Computed values

## Cd3SSeTe (P3m1)
r²SCAN results
Voigt–Reuss–Hill shear modulus: 15.36 GPa
E_Hill: 41.77 GPa
C11: 74.94 GPa
C12: 38.46 GPa
C13: 34.85 GPa